{"compound": "YScAl2N4", "space_group": "P1, No. 1", "method": "LDA", "energy of mixing from YSc3N4 and YAl3N4 in the C2/m structure [meV/atom]": 59.65}